{"formula": "potassium tritelluride", "sg": "Pnma, No. 62", "case": "Rb atom occupying a K lattice site, 1 in 24", "xc": "GGA-PBEsol", "remark": "doubtful: it relaxed to a cell whose proportions differ from the given one's by over 8%", "substitution energy [eV]": -0.01}